{"formula": "Mn2GaSbO6", "sg": "R3", "xc": "r2SCANh", "formation energy [eV atom⁻¹]": -1.94}
{"formula": "MgFe(CO3)2", "sg": "R-3", "xc": "r2SCAN+rVV10", "formation energy [eV atom⁻¹]": -1.87}
{"formula": "HfAl8C7", "sg": "R-3m", "xc": "HSE", "formation energy [eV atom⁻¹]": -0.28}
{"formula": "MgNiGe2O6", "sg": "R3", "xc": "r2SCAN+U", "formation energy [eV atom⁻¹]": -2.05}
{"formula": "Zr3GeAs5", "sg": "Pm", "xc": "r²SCAN", "formation energy [eV atom⁻¹]": -0.92}
{"formula": "α-Na2UO4", "experiment": "formation enthalpy = -452.5 kcal/mol (α, 298 K)", "xc": "HSE", "formation energy [eV atom⁻¹]": -2.76}
{"formula": "Pr4SbTe3", "sg": "I4/mmm", "xc": "r²SCAN", "formation energy [eV atom⁻¹]": -1.66}
{"formula": "BiTeSe", "sg": "P21/c", "xc": "r²SCAN", "formation energy [eV atom⁻¹]": -0.22}
{"formula": "PrPdSnH2", "sg": "P6_3/mmc", "xc": "r²SCAN", "formation energy [eV atom⁻¹]": -0.67}
{"formula": "Y3ScO6", "sg": "Ia-3", "xc": "HSE", "formation energy [eV atom⁻¹]": -3.70}
{"formula": "Lu3Co2Si3", "sg": "Cmcm", "xc": "r²SCAN", "formation energy [eV atom⁻¹]": -0.76}
{"formula": "KTi4S8", "sg": "R-3m", "xc": "r²SCAN", "formation energy [eV atom⁻¹]": -1.60}
{"formula": "Mn3CoSi4", "sg": "R3", "case": "spin-paired calculation", "xc": "r²SCAN", "formation energy [eV atom⁻¹]": -0.28}
{"formula": "AgBiI4", "sg": "Imma", "xc": "r²SCAN", "formation energy [eV atom⁻¹]": -0.44}
{"formula": "Th4Ge3Sb", "sg": "Cmmm", "xc": "r²SCAN", "formation energy [eV atom⁻¹]": -0.98}
{"formula": "CaYAlO4", "sg": "I4mm", "xc": "r2SCAN+rVV10", "formation energy [eV atom⁻¹]": -3.57}